| Formula | Symmetry | System | Functional | E<sub>surf</sub> [J m-2] |
|---|---|---|---|---|
| rock-salt ZrN | Fm-3m | (001) surface, 9.1 Å film | AM05 | 1.68 |